formula	case	functional	remark	result
the (411) twin boundary in θ-CuAl2	-	LAK + Landauer transport	the same calculation in r2SCAN missed its lab check on pure metals' clean boundaries; may include another fault beside the boundary	specific resistance 0.972 fΩ m²; average reflection probability R 47.1 %; Landauer conductance per unit cross-sectional area 0.4846 ×10¹⁵ S/m²
Σ77 (645)[11-2] symmetric tilt grain boundary in CsCl-type RuAl	-	r2SCAN + Landauer transport	this method missed its lab check on pure metals' clean boundaries	specific resistance 1.22 fΩ m²; average reflection probability R 62.8 %; Landauer conductance per unit cross-sectional area 0.5147 ×10¹⁵ S/m²
Σ33 (225)[1-10] symmetric tilt grain boundary in fcc Ag	-	r2SCAN + Landauer transport	this method missed its lab check; may include another fault beside the boundary; a lower structure may exist; may depend on the cell's size; the boundary changed form in its last relaxation	specific resistance 0.0921 fΩ m²; average reflection probability R 7.43 %; Landauer conductance per unit cross-sectional area 0.8059 ×10¹⁵ S/m²
Al-terminated θ-CuAl2(110) / 4 atomic planes of Mo2N (fcc metal with ordered N in half of its octahedral holes)(001) / Al-terminated θ-CuAl2(110) junction	written from the bottom layer up, lattice-matched with 5:6:5 surface cells, strains up to 3.2%, close-packed rows misoriented by 16° at the lower interface and 16° at the upper	r2SCAN + Landauer transport	this method missed its lab check on sharp joins of pure metals; an idealized interface; may not be converged; a lower structure may exist	specific resistance 3.42 fΩ m²; average reflection probability R 75.3 %; Landauer conductance per unit cross-sectional area 0.2203 ×10¹⁵ S/m²
asymmetric 42° grain boundary (1 0 0)/(3 2 0) in δ-Ni2Si	-	r2SCAN + Landauer transport	this method missed its lab check on pure metals' clean boundaries; may depend on the cell's size; a form of nearly equal energy has another resistance	specific resistance 1.95 fΩ m²; ⟨R⟩ for electrons impinging from the (1 0 0) grain 56.8 %; ⟨R⟩ for electrons impinging from the (3 2 0) grain 56.5 %; Landauer conductance per unit cross-sectional area 0.2910 ×10¹⁵ S/m²
Σ85 (920)[001] symmetric tilt grain boundary in fcc Rh	-	LAK + Landauer transport	the same calculation in r2SCAN missed its lab check	specific resistance 0.357 fΩ m²; average reflection probability R 46.1 %; Landauer conductance per unit cross-sectional area 1.291 ×10¹⁵ S/m²
the bcc Mo(110) / AlNi-terminated Cmmm Ni5Al3(001) junction	listed from the bottom up, matched at 14:4 surface cells, strained by up to 2.4%, close-packed rows parallel	PBEsol + Landauer transport	the same calculation in r2SCAN missed its lab check on sharp joins of pure metals; an idealized interface	specific resistance 2.06 fΩ m²; ⟨R⟩ for electrons impinging from the bottom Mo lead 74.5 %; average electron reflection probability on incidence from the upper Ni5Al3 52.0 %; Landauer conductance per unit cross-sectional area 0.3074 ×10¹⁵ S/m²
bcc W(110) / MnP-type PtSi(010) junction	bottom-to-top order, 14:3 surface-cell match, maximum strain 1.8%, 6° twist between close-packed rows of successive crystals	PBEsol + Landauer transport	the same calculation in r2SCAN missed its lab check on sharp joins of pure metals; an idealized interface; a lower structure may exist	specific resistance 2.88 fΩ m²; ⟨R⟩ for electrons impinging from the bottom W lead 75.7 %; average electron reflection probability on incidence from the upper PtSi 49.3 %; Landauer conductance per unit cross-sectional area 0.2171 ×10¹⁵ S/m²
CsCl-structured RuSi(110) on both sides of 3.3 O atoms per square nanometre	stacking from bottom to top, close-packed rows parallel	PBEsol + Landauer transport	the same calculation in r2SCAN missed its lab check on sharp joins of pure metals; an idealized interface; a lower structure may exist	specific resistance 3.02 fΩ m²; average reflection probability R 57.5 %; Landauer conductance per unit cross-sectional area 0.1904 ×10¹⁵ S/m²
sigma 13 symmetric [-111] tilt grain boundary on the (431) plane of face-centred cubic Ir	-	PBEsol with spin–orbit coupling + Landauer transport	the same calculation in r2SCAN missed its lab check	specific resistance 0.658 fΩ m²; average reflection probability R 55.8 %; Landauer conductance per unit cross-sectional area 0.8480 ×10¹⁵ S/m²
Mo(110)/CoSi(001) contact (bcc Mo, B20 CoSi)	bottom-to-top order, 8:3 surface-cell match, maximum strain 2.2%, 10° twist between close-packed rows of successive crystals	LDA + Landauer transport	the same calculation in r2SCAN missed its lab check on sharp joins of pure metals; an idealized interface; sensitive to the cell, as the crystal has few channels; its magnetic state is unsure	specific resistance 19.3 fΩ m²; ⟨R⟩ for electrons impinging from the bottom Mo lead 96.9 %; average electron reflection probability on incidence from the upper CoSi 50.0 %; Landauer conductance per unit cross-sectional area 0.03802 ×10¹⁵ S/m²
the hcp Ru(0001) / 12.3 F atoms per nm² / hcp Ru(0001) junction	listed from the bottom up, close-packed rows parallel	r2SCAN + Landauer transport	this method missed its lab check on sharp joins of pure metals; an idealized interface	specific resistance 3.35 fΩ m²; average reflection probability R 85.0 %; Landauer conductance per unit cross-sectional area 0.2541 ×10¹⁵ S/m²
Σ3 (112)[1-10] symmetric tilt grain boundary in fluorite NiSi2	-	r2SCAN + Landauer transport	this method missed its lab check on pure metals' clean boundaries	specific resistance 2.03 fΩ m²; average reflection probability R 53.1 %; Landauer conductance per unit cross-sectional area 0.2615 ×10¹⁵ S/m²
hcp Ru(0001) / about 15 Å of melt-quenched TiN / hcp Ru(0001) junction	mean over 3 small models, layers listed bottom up, close-packed rows aligned	r2SCAN + Landauer transport	this method missed its lab check on sharp joins of pure metals; a learned potential made the glass	specific resistance 5.86 fΩ m²
the Σ5 (210)[001] symmetric tilt grain boundary in CsCl-type IrAl	-	LAK + Landauer transport	the same calculation in r2SCAN missed its lab check on pure metals' clean boundaries	specific resistance 13.9 fΩ m²; average reflection probability R 79.7 %; Landauer conductance per unit cross-sectional area 0.05733 ×10¹⁵ S/m²
asymmetric 70.5° tilt grain boundary about [110], (0 0 1)/(-2 2 1) in bcc Mo	-	r2SCAN + Landauer transport	this method missed its lab check; a form of nearly equal energy has another resistance	specific resistance 0.876 fΩ m²; ⟨R⟩ for electrons impinging from the (0 0 1) grain 52.7 %; ⟨R⟩ for electrons impinging from the (-2 2 1) grain 50.5 %; Landauer conductance per unit cross-sectional area 0.5892 ×10¹⁵ S/m²
C54 TiSi2(001) / 4 atomic planes of hcp Ti(0001) / C54 TiSi2(001) junction	layer sequence from the bottom, lattice-matched with 7:19:7 surface cells, maximum strain of 1.2%, close-packed rows rotated 11° and 11°, each relative to the crystal below, lattice parameters a < b < c	PBEsol + Landauer transport	the same calculation in r2SCAN missed its lab check on sharp joins of pure metals; an idealized interface; its magnetic state is unsure; a lower structure may exist	specific resistance 3.65 fΩ m²; average reflection probability R 65.9 %; Landauer conductance per unit cross-sectional area 0.1809 ×10¹⁵ S/m²
Σ3 (110)/(114)[1-10] asymmetric tilt grain boundary in fluorite CoSi2	-	LAK + Landauer transport	the same calculation in r2SCAN missed its lab check on pure metals' clean boundaries; a lower structure may exist	specific resistance 1.78 fΩ m²; ⟨R⟩ for electrons impinging from the (110) grain 58.5 %; ⟨R⟩ for electrons impinging from the (114) grain 58.4 %; Landauer conductance per unit cross-sectional area 0.3291 ×10¹⁵ S/m²
fcc Rh(111) / Mo-terminated A15 Mo3Al(001) junction	bottom-to-top order, 15:4 surface-cell match, maximum strain 2.1%, 14° twist between close-packed rows of successive crystals	PBEsol + Landauer transport	the same calculation in r2SCAN missed its lab check on sharp joins of pure metals; an idealized interface	specific resistance 1.79 fΩ m²; ⟨R⟩ for electrons impinging from the bottom Rh lead 84.4 %; average electron reflection probability on incidence from the upper Mo3Al 36.8 %; Landauer conductance per unit cross-sectional area 0.3388 ×10¹⁵ S/m²
bcc Mo(110) / 9 atomic planes of O-terminated monoclinic MoO2(010) / bcc Mo(110) junction	written from the bottom layer up, lattice-matched with 12:3:12 surface cells, strains up to 2.8%, close-packed rows misoriented by 12° at the lower interface and 12° at the upper	PBEsol + Landauer transport	the same calculation in r2SCAN missed its lab check on sharp joins of pure metals; an idealized interface; a layer is distorted or partly rebuilt; its magnetic state is unsure; a lower structure may exist	specific resistance 3.63 fΩ m²; average reflection probability R 81.6 %; Landauer conductance per unit cross-sectional area 0.2245 ×10¹⁵ S/m²
Σ9 (110) twist grain boundary in fcc Al	-	PBEsol + Landauer transport	the same calculation in r2SCAN missed its lab check	specific resistance 0.427 fΩ m²; average reflection probability R 38.3 %; Landauer conductance per unit cross-sectional area 0.8965 ×10¹⁵ S/m²
(312) twin boundary of NiSi with the MnP structure	-	r2SCAN + Landauer transport	this method missed its lab check on pure metals' clean boundaries; a lower structure may exist	specific resistance 2.43 fΩ m²; average reflection probability R 60.6 %; Landauer conductance per unit cross-sectional area 0.2497 ×10¹⁵ S/m²
fcc Cu(111) / bcc Mo(110) junction	bottom-to-top order, 10:8 surface-cell match, maximum strain 0.9%, 6° twist between close-packed rows of successive crystals	PBEsol + Landauer transport	the same calculation in r2SCAN missed its lab check; an idealized interface	specific resistance 1.39 fΩ m²; ⟨R⟩ for electrons impinging from the bottom Cu lead 60.0 %; average electron reflection coefficient, incident from the top Mo 63.2 %; Landauer conductance per unit cross-sectional area 0.4431 ×10¹⁵ S/m²
the bcc W(001) / 8.3 C atoms per nm² / bcc W(001) junction	listed from the bottom up, close-packed rows parallel	PBEsol with spin–orbit coupling + Landauer transport	the same calculation in r2SCAN missed its lab check on sharp joins of pure metals; an idealized interface	specific resistance 1.62 fΩ m²; average reflection probability R 57.1 %; Landauer conductance per unit cross-sectional area 0.3519 ×10¹⁵ S/m²
bcc W(110)/bcc Mo(110) (7 ML)/bcc W(110) trilayer	from bottom to top, strain no more than 0.4%, close-packed rows aligned	LAK + Landauer transport	the same calculation in r2SCAN missed its lab check on sharp joins of pure metals; an idealized interface; may not be converged	specific resistance 0.184 fΩ m²; average reflection probability R 11.4 %; Landauer conductance per unit cross-sectional area 0.6223 ×10¹⁵ S/m²
the Ta-terminated rock-salt TaN(111) / L12 Al3Sc(111) junction	listed from the bottom up, matched at 13:4 surface cells, strained by up to 1.6%, each crystal's close-packed rows turned from the last one's by 14°	r2SCAN + Landauer transport	this method missed its lab check on sharp joins of pure metals; an idealized interface	specific resistance 2.06 fΩ m²; average reflection probability for electrons incident from the lower TaN 81.6 %; average electron reflection probability on incidence from the upper Al3Sc 43.8 %; Landauer conductance per unit cross-sectional area 0.3036 ×10¹⁵ S/m²
fcc Ir(111) / Rh2Si-terminated MnP-type RhSi(101) junction	layers bottom-up, 12:3 surface cells, max. strain 1.8%, close-packed directions parallel	PBEsol with spin–orbit coupling + Landauer transport	the same calculation in r2SCAN missed its lab check on sharp joins of pure metals; an idealized interface; may not be converged; sensitive to the cell, as the crystal has few channels	specific resistance 5.84 fΩ m²; ⟨R⟩ for electrons impinging from the bottom Ir lead 93.6 %; average electron reflection probability on incidence from the upper RhSi 40.7 %; Landauer conductance per unit cross-sectional area 0.1151 ×10¹⁵ S/m²
fcc Cu(111) capped by fcc Ir(111)	listed from the bottom up, coherent, strained by up to 3.8%, close-packed rows parallel	r2SCAN + Landauer transport	this method missed its lab check; an idealized interface	specific resistance 0.431 fΩ m²; ⟨R⟩ for electrons impinging from the bottom Cu lead 20.0 %; average electron reflection coefficient, incident from the top Ir 56.2 %; Landauer conductance per unit cross-sectional area 0.8831 ×10¹⁵ S/m²
hcp Ru(0001) / 2 atomic planes of bcc Mo(110) / hcp Ru(0001) junction	written from the bottom layer up, lattice-matched with 15:14:15 surface cells, strains up to 1.8%, close-packed rows misoriented by 11° at the lower interface and 11° at the upper	r2SCAN + Landauer transport	this method missed its lab check on sharp joins of pure metals; an idealized interface	specific resistance 0.997 fΩ m²; average reflection probability R 62.5 %; Landauer conductance per unit cross-sectional area 0.6268 ×10¹⁵ S/m²
the hcp Ru(0001) / one sheet of h-BN / hcp Ru(0001) junction	listed from the bottom up, matched at 13:16:13 surface cells, strained by up to 1.4%, each crystal's close-packed rows turned from the last one's by 14° then 14°, taking the sheet's zigzag rows	PBEsol + Landauer transport	the same calculation in r2SCAN missed its lab check on sharp joins of pure metals; an idealized interface; a layer is distorted or partly rebuilt	specific resistance 2.69 fΩ m²; average reflection probability R 81.8 %; Landauer conductance per unit cross-sectional area 0.3039 ×10¹⁵ S/m²
junction of two C54 TiSi2(001) slabs with an interlayer of 6.8 chlorine atoms per nm²	layers listed bottom to top, close-packed rows aligned, a < b < c setting	LAK + Landauer transport	the same calculation in r2SCAN missed its lab check on sharp joins of pure metals; an idealized interface; a lower structure may exist	specific resistance 13.9 fΩ m²; average reflection probability R 88.3 %; Landauer conductance per unit cross-sectional area 0.06345 ×10¹⁵ S/m²
Σ9 (114)[1-10] symmetric tilt grain boundary in L12 Al3Sc	-	LAK + Landauer transport	the same calculation in r2SCAN missed its lab check on pure metals' clean boundaries	specific resistance 1.69 fΩ m²; average reflection probability R 49.4 %; Landauer conductance per unit cross-sectional area 0.2916 ×10¹⁵ S/m²